- non-crystalline silicon boron oxynitride (B/(Si+B) = 0.21, N/(N+O) = 0.29): r2SCAN+rVV10 (remark: a learned potential made the glass) harmonic specific heat at 500 K 1.01 kJ/(kg K), harmonic specific heat at 600 K 1.08 kJ/(kg K)
- non-crystalline silicon aluminum strontium oxynitride (Al/(Si+Al+Sr) = 0.33, Sr/(Si+Al+Sr) = 0.09, N/(N+O) = 0.5): r2SCAN+rVV10 (remark: a learned potential made the glass) harmonic specific heat at 100 K 0.206 kJ/(kg K), harmonic specific heat at 150 K 0.349 kJ/(kg K), harmonic specific heat at 200 K 0.476 kJ/(kg K), harmonic specific heat at 250 K 0.583 kJ/(kg K), harmonic specific heat at 300 K 0.672 kJ/(kg K), harmonic specific heat at 400 K 0.802 kJ/(kg K)
- non-crystalline silicon strontium lanthanum oxynitride (Sr/(Si+Sr+La) = 0.19, La/(Si+Sr+La) = 0.1, N/(N+O) = 0.63): r2SCAN+rVV10 (remark: a learned potential made the glass) harmonic specific heat at 500 K 0.676 kJ/(kg K), harmonic specific heat at 600 K 0.715 kJ/(kg K)
- a-Fe0.48Co0.22B0.3: DFT-r2SCAN (remark: a learned potential made the glass) harmonic specific heat at 100 K 0.225 kJ/(kg K), harmonic specific heat at 150 K 0.331 kJ/(kg K), harmonic specific heat at 200 K 0.401 kJ/(kg K), harmonic specific heat at 250 K 0.447 kJ/(kg K), harmonic specific heat at 300 K 0.478 kJ/(kg K), harmonic specific heat at 400 K 0.516 kJ/(kg K)